DFT results

[r2SCAN] In5Pt (P2_1/m, monoclinic): shortest distance between two atoms = 2.788 Å
[HSE06] SnSrS2 (Cm, monoclinic): shortest distance between two atoms = 2.621 Å
[r2SCAN] Zr3Hf2YN6 (C2/m, monoclinic): shortest distance between two atoms = 2.251 Å
[r2SCAN] Bi5Ga2Ba5 (C2/m, monoclinic): shortest distance between two atoms = 2.781 Å
[PBEsol] Sn2Mn3 (R-3m, rhombohedral), (10-11) slab, film 8.9 angstroms in thickness (remark: not the ground state; doubtful: the cells may be in different spin or electronic states, so their differences needn't come from the stated change): shortest distance between two atoms = 2.242 Å
[r2SCAN] PdGeBi (C2/m, monoclinic): shortest distance between two atoms = 2.526 Å
[HSE06] SnSr2S3 (C2/c, monoclinic): shortest distance between two atoms = 2.589 Å
[HSE06] KCl2 (C2/m, monoclinic): shortest distance between two atoms = 2.026 Å
[PBEsol] ordered In0.5Ga0.5Bi (C2/m, monoclinic): shortest distance between two atoms = 2.780 Å
[PBEsol] BaV2O6 (C2/m): shortest distance between two atoms = 1.624 Å
[PBEsol] Y6Mg2C (C2/m, monoclinic): shortest distance between two atoms = 2.412 Å
[HSE06] Ca2AlNbO6 (P21/c): shortest distance between two atoms = 1.908 Å
[r2SCAN] NbK2Cl2Br4 (C2/m, monoclinic): shortest distance between two atoms = 2.387 Å
[HSE06] PbBiO2F (P21/m): shortest distance between two atoms = 2.264 Å
[r2SCAN] NiCoRu2Ge4 (Cm, monoclinic): shortest distance between two atoms = 2.272 Å
[r2SCAN] Mg3Y4Ru2 (P2/m): shortest distance between two atoms = 2.462 Å